Simulation summary

When ZrTiSi4 (Amm2) is calculated with DFT-PBEsol, the length of lattice vector a is 3.607 Å, the lattice parameter b is 3.593 Å and the cell parameter along the c axis is 14.00 Å.